SiS2, freestanding sheet by r2SCAN => electron affinity (EA) 4.99 eV
Ga3YLa2In3 (No. 38) by r2SCAN => formation enthalpy -0.64 eV/atom